Calculated properties

At the r2SCAN meta-GGA level, interstitial O in WN (Pm3̄m) (energetically preferred kick-out site, O on the N site with the N atom pushed off-lattice, O coordinated by 4 W) (remark: rough, from a coarse k-mesh) shows a defect relaxation volume of 4.1 Å³.
According to RPBE on r²SCAN geometries, Zn in solid solution in NbSi₂ (P6₂22) (chemical potentials bounded by the elemental phases or spontaneous vacancy formation, competing compounds not considered) (remark: the same calculation in r2SCAN missed its lab check) has an activation energy for Si-vacancy-mediated diffusion at equilibrium under Nb-rich conditions, referenced to the most stable site of 2.26 eV and an equilibrium activation energy Q for diffusion via Si vacancies in the Si-rich limit, measured from its lowest-energy site of 3.05 eV.
At the B3LYP-D4/C-PCM level, transition state 3 in the aqueous-phase In–Sb scission of the InSb model cluster In(OH)₂(H₂O)-SbH₂ by HBr (3 further explicit waters, etchant at 1 mol/L, its parts already together, a path on which the metal first binds the new group; at this point: In-Sb breaks) shows a d(In–Sb) for the bond to the leaving group of 3.427 angstrom and an absolute value of the imaginary frequency of 34 cm-1.
At the harmonic transition-state theory on rev-vdW-DF2 level, the reaction Mo(C6H6)2* → Mo(cyclo[CCHCHCHCHCH])(C6H6)* + H* on Si-terminated tetragonal MoSi2(112) precovered with 4.8 H per nm² (1.65 nm² of surface per periodic cell) (remark: this method missed its lab check on clean surfaces' barriers; the surface itself rearranges; may be too fast, as any rise to the separated fragments isn't counted) shows a log10 of the forward rate constant in s⁻¹ at 200 °C of 0.8, a log10 of the forward rate constant in s⁻¹ at 300 °C of 2.7 and a log10 of the forward rate constant in s⁻¹ at 400 °C of 4.1.